{"compound": "bare α-quartz SiO2(0001) reconstructed into surface Si–O–Si bridges", "system": "etch step (*O)SiF3 + HF(g) → *OH + SiF4(g) (HF breaking the last Si-O back bond; once the site has reacted with 3 HF), 1.44 nm² surface cell", "method": "HSE06-D3(BJ)//r²SCAN+rVV10 with a ωB97M-V cluster correction", "remark": "not checked against measurements", "adsorption energy before reaction (negative if bound) [eV]": -0.25, "reaction energy (from the separated reactants to the separated products) [eV]": -0.13, "reaction energy (from the separated reactants to the adsorbed products, before desorption) [eV]": -0.46, "desorption energy of the gaseous product [eV]": 0.32}